Calculated properties

When Zr2Au4Cd3 in P-3m1 is calculated with WC, the electronic DOS in a window of about ±0.2 eV centered on the Fermi energy is 0.445 states/eV per atom.
We ran MS-B86bl on TiVPtS6 in Cm (fixed TiVPtSe6 cell) and found that its maximum spin magnetic moment on a single atom is 1.242 μB.
We ran r2SCAN on Hf5N4 in I4/m (-3.6% biaxial strain in the (110) plane) and found that its cell volume per atom is 12.2 Å3/atom.
We ran rVV10 on MgScAlTe4 in I-4 and found that its cell volume per atom is 34.9 Å3/atom.